[PBEsol] Ca3Cu2O5 (space group Immm), -1% biaxial strain in the (010) plane: D(E) averaged from about 0.2 eV below to about 0.2 eV above E_F = 0.221 states/eV per atom, energy difference ΔE with respect to the unstrained lattice = 2.057 meV per atom, average in-plane stress (tensile positive) = -2.397 GPa
[HSE06] In₂Al₃As₄Sb (space group No. 119): V/N = 26.2 Å³ per atom
[SevenNet-0 (machine-learned potential)] GdCN₂F (space group No. 63): V/N = 12.5 Å³ per atom
[v2-sregTM] TiNi₃ (space group No. 225): D(E) averaged from about 0.2 eV below to about 0.2 eV above E_F = 0.846 states/eV per atom, average Fermi velocity = 2.527 10⁵ m/s
[HSE12] CdP₂ (space group No. 33): computed energy band gap = 2.37 eV; vs experiment: CdP2 (phase not stated): band gap 2.02 eV
[MACE-MPA-0 (machine-learned potential)] SnBi₂O₆ (space group No. 162), pressurized to 7.5 GPa: V/N = 13.7 Å³ per atom
[PET-OMAD-S (machine-learned potential)] TiNb2AlC2 (space group P63/mmc), +1.12% shear strain between [1-100] and [0001]: energy difference ΔE with respect to the unstrained lattice = 0.702 meV per atom, shearing stress = 1.538 GPa
[PET-OMat-S (machine-learned potential)] Cs₂RbTl₃I₆ (space group No. 12): V/N = 51.3 Å³ per atom
[r2SCAN+D3(BJ)] WMo₂S₂Se₄ (space group No. 8), biaxially strained by -1.2% in the (001) plane: energy difference ΔE with respect to the unstrained lattice = 2.440 meV per atom, average in-plane stress (tensile positive) = -1.599 GPa
[r²SCAN] CaTiF₆ (space group No. 225), +2% biaxial (001) strain at constant perpendicular cell length (remark: doubtful): hole eff. mass (directional harmonic avg.) = 5.189 m_e
[SOGGA11] In₃GaAs₃Sb (space group No. 38): V/N = 28.9 Å³ per atom
[PET-OMat-S (machine-learned potential)] Fe₄MnPd₃ (space group No. 123): B_0 = 173 GPa
[PBE0@PBE] AlBN₂ (space group No. 51): computed direct band gap = 4.782 eV
[r2SCAN+SOC] MoFeIr₂ (space group No. 123): D(E) averaged from about 0.2 eV below to about 0.2 eV above E_F = 0.639 states/eV per atom
[PBEsol] LiAgIn2Se4 (space group I-4), -1% biaxial strain in the (100) plane: hole eff. mass (directional harmonic avg.) = 0.286 m_e, energy difference ΔE with respect to the unstrained lattice = 0.653 meV per atom, average in-plane stress (tensile positive) = -0.396 GPa
[AM05+U+SOC] GdSiO (space group R-3m): computed energy band gap = 0.42 eV